{"formula": "substitutional oxygen on the carbon site in the vicinity of the polar-face 4H-SiC/SiO2 interface", "case": "interface 2 between 4H-SiC (C face, (000-1)) and amorphous SiO2, 0.1 Å into the SiO2, 4 Si nearest neighbours", "xc": "HSE06 hybrid DFT", "remark": "one site in one model; this method missed its lab check", "one third of the trace of the 29Si hyperfine tensor A, atom with the most spin, charge state +1 [MHz]": -358.1}
{"formula": "interstitial O near the interface of SiO2 on Si0.75Ge0.25(001) strained to Si", "case": "0.8 Å deep in Si0.75Ge0.25 from interface 2, bonded to 2 Si in the 0 charge state and to 2 Si in the -2 state", "xc": "HSE06 hybrid DFT", "remark": "one site in one model; its rebonding leaves an atom further out short of a bond; this method missed its lab check", "one third of the trace of the 29Si hyperfine tensor A, atom with the most spin, charge state -1 [MHz]": -270.0}